crystal  symmetry  case  theory  remark  result
Sr2TaO4  I4/mmm  (100) surface, 6.0 Å film  DFT-r2SCAN  -  WF 2.56 eV
YScAgCu  P4mm  (1 1 0) surface, slab thickness = 9.5 Å  vdW-DF-cx  doubtful: it includes the strain energy of another functional's geometry  E_surf 1.46 J m-2
HfCo4Al3  P4/mmm  neutral cobalt antisite on the hafnium site (CoHf), 32-atom simulation cell  DFT-r2SCAN  -  mean density of states in a window of roughly ±0.4 eV centred on EF 0.423 states/eV per atom; spin polarization near the Fermi level 26.40 %; total magnetization of the cell 10.13 μ_B; highest spin moment of any atom 2.198 μ_B
Ti2NiAl3  P63/mmc  (10-10) surface, slab thickness = 13.2 Å  DFT (LDA)  doubtful: it includes the strain energy of another functional's geometry  E_surf 1.99 J m-2
BaHg2  Imma  gallium-on-mercury substitution (GaHg), sublattice concentration 1/16  DFT-r2SCAN  -  energy of substitution 0.19 eV
Ag2Zn2Sn  P4/mbm  -  PET-OMAD-S (machine-learned potential)  without LO-TO splitting  ω_max(Γ) 208 cm^-1
AgSeO3  P-1  freestanding sheet, 1 monolayer  DFT (LDA)  doubtful: it includes the strain energy of another functional's geometry  formation energy -0.61 eV atom⁻¹
Sr4Ca2SSe3Te2  C2/m  -  SG4  -  mean atomic volume 30.1 Å3/atom
palladium pyrophosphate (Pd2P2O7)  C2/c  copper-on-palladium substitution (CuPd) (site 2 of 2), sublattice concentration 1/8  DFT-HSE06  -  calculated largest energy gap near the Fermi level 2.843 eV; calculated gap between the highest occupied and lowest unoccupied levels 2.843 eV; total magnetization of the cell 1 μ_B; highest spin moment of any atom 0.803 μ_B
Pt6Ni5Si  C2/m  silver-on-nickel substitution (AgNi) (site 3 of 3), sublattice concentration 1/15  SCAN+rVV10  -  spin polarization near the Fermi level -41.01 %; highest spin moment of any atom 1.217 μ_B
CsCuS  Cmcm  chlorine-on-sulfur substitution (ClS), sublattice concentration 1/12  SOGGA  -  total magnetization of the cell 0.999 μ_B; highest spin moment of any atom 0.155 μ_B
La2Au2CuPt3  Cm  -  PET-MAD-S 1.6 (machine-learned potential)  -  formation energy -0.75 eV atom⁻¹